Simulation summary

| Formula | Symmetry | System | Method | Remark | Result |
|---|---|---|---|---|---|
| monoclinic O2Zr | P21/c | complex formed by lanthanum replacing zirconium and the fluorine interstitial (La_Zr–F_i), charge -2, atom: Zr with 7 O at 2.01 to 2.32 Å and 1 F at 2.25 Å, 2.3 Å from the defect | DFT (r2SCAN) | - | QTAIM atomic charge of Zr in the ground state 2.65 e; Zr Bader charge variation ΔQ with respect to the perfect lattice -0.01 e |
| single W adatom on Ta(110) with Cu in a quarter of its top layer | - | - | RPBE | the same calculation in r2SCAN+rVV10 missed its lab check on metal adatoms; the added element's arrangement is assumed | E_ads (vs. isolated atom, negative = bound) -5.746 eV |
| amorphous gallium-zinc oxide (1:5 Ga:Zn) | - | O atom (bonded to 1 Ga and 3 Zn; 3.12 Å from the defect) at an O vacancy (charge +2; the missing O was bonded to 4 Zn; nearest metals Zn at 2.1 Å, Zn at 2.4 Å, Zn at 2.6 Å, Zn at 3.0 Å and Ga at 3.2 Å) | LAK on r2SCAN geometries | such values missed their lab check; a learned potential made the glass; includes a lasting rearrangement of the glass | ¹⁷O quadrupole coupling constant (C_Q) -2.15 MHz |
| surface reaction Si3H8(a) → SiH3SiH2(a) + SiH3(a) on Si-terminated TaSi2(10-12) with F preadsorbed at 15.7 atoms nm⁻² | - | supercell area of 1.53 nm² | r2SCAN+rVV10//rev-vdW-DF2 | the same calculation in rev-vdW-DF2 missed its lab check on clean surfaces' barriers; the surface itself rearranges; the layer rearranges into a lower form than its reference; an adsorbed state may be short-lived; the layer has a lower arrangement that the search missed; counts from the reactant's rearranged layer; the search may have missed a lower arrangement of the layer; may include a further rebuilding of the surface; no saddle, and the path may rise further | maximum energy along the proposed path relative to the separately adsorbed products 3.60 eV |
| atomic I adsorbed on Si-terminated NiSi2(111) precovered with 6.9 I per nm² | - | 1.15 nm² cell | RPBE//rev-vdW-DF2 | the same calculation in rev-vdW-DF2 missed its lab check on clean surfaces | Ead (negative = bound) -1.17 eV; adsorption energy relative to that on the clean surface (positive = destabilized) 0.89 eV |
| ZnO(0001) (wurtzite, hydroxylated, 5.6 bridging OH/nm²) | - | surface O atom (bonded to H and Zn, and to Al of the adsorbate; 0.7 Å above the adsorbate-free surface's top heavy atom) beside reacted AlMe3 (split into C2H6Al (on O) and CH3 (on Zn)), adsorbed at a surface density of 0.92 × 10¹⁴ per cm² | r2SCAN ΔSCF on r2SCAN+rVV10 geometries | its lab check passed, but had no case like this; the slab has an unscreened polarization field; the slab's own field lowers the top's lines by roughly 0.2 eV against the substrate's; other products may be lower | O 1s binding energy (referenced to the vacuum level of the adsorbate-free surface, calibrated to one measured line) 535.24 eV; ΔEB(O 1s) relative to the substrate line 1.96 eV; initial-state component of the O 1s binding energy shift with respect to the substrate line 0.42 eV |
| Ge dangling bond bonded to two Si atoms and one Ge atom near the interface between SiO2 and fully relaxed Si0.5Ge0.5(001) | - | 0.9 Å into the Si0.5Ge0.5 from interface 1, total charge 0, reaction: Ge-H + HF → Ge-F + H2 | HSE06 + transition-state theory with a kT/h prefactor | one path at one site in one model; not checked against measurements | base-10 logarithm of the zero-point-corrected forward rate in s⁻¹ at 125 °C -9.3; base-10 logarithm of the zero-point-corrected forward rate in s⁻¹ at 400 °C 0.0; zero-point-corrected log10 of the reverse reaction rate in s⁻¹ at 125 °C 1.4; zero-point-corrected log10 of the reverse reaction rate in s⁻¹ at 400 °C 6.3 |
| Ta(CH3)2(NH)Cl_ad on N-term. ε-TaN(10-11) | - | - | rev-vdW-DF2 | some starts fell apart, so it may be short-lived | shortest adsorbate-to-substrate Ta–N bond distance 2.25 Å; shortest bond from adsorbate Ta to surface Ta 2.91 Å; shortest adsorbate-to-substrate C–Ta bond distance 2.37 Å; shortest adsorbate-to-substrate H–Ta bond distance 2.12 Å; shortest adsorbate-to-substrate N–Ta bond distance 2.10 Å; longest intra-adsorbate Ta-C bond length 2.29 Å |
| amorphous InGaZnO_x (In/Ga/Zn molar ratio 1/3/2) | - | O atom (neighbours Ga at 1.83 Å (which has 4 O), Ga at 1.86 Å (4 O), Zn at 1.99 Å (4 O)), quenched structure 8, no defects, broadening of 1 eV, energy axis shifted so the ZnO peak matches experiment | r2SCAN with a full core hole | such values missed their lab check; a learned potential made the glass | E_onset (O K-edge, σ = 0.25 Mb) 532.61 eV; O K-edge absorption centroid position in the 528–548 eV window 538.88 eV; energy of the 1st of 3 peaks in the oxygen K-edge X-ray absorption spectrum 534.7 eV; energy position of oxygen K-edge XANES peak 2 of 3 537.3 eV; photon energy at the 3rd of 3 O K-edge absorption maxima 544.6 eV |
| fluorinated monoclinic HfO2 (001) surface with 7.6 F in bridging sites per nm², after 5.7 HF per nm² adsorbed | - | removal of one surface atom as H2O(g), 1.05 nm² supercell | rev-vdW-DF2//r2SCAN+rVV10 | not checked against measurements; a rebuilt layer, which a real surface needn't reach; an upper bound; the starting surface has a lower form | ΔE_removal at the most favorable site found, with any ligands drawn from the surface 0.96 eV |
| bare Ge(100), with buckled dimers (p(2×2)) | - | surface Ge atom (bonded to 2 Ge, and to C of the adsorbate; 0.6 Å below the adsorbate-free surface's top heavy atom) beside reacted CH2 (inserted into a surface Ge-Ge bond), coverage 0.78 per nm² | r2SCAN+rVV10 | other products may be lower | bonded Ge–Ge distance 2.44 Å; surface–adsorbate Ge–C bond length 1.91 Å |
| the reaction AlHCl* → AlH* + Cl* on Al/Cu-terminated θ-CuAl2(101) | - | - | rev-vdW-DF2 | this method missed its lab check | transition-state energy relative to the adsorbed reactant 0.37 eV |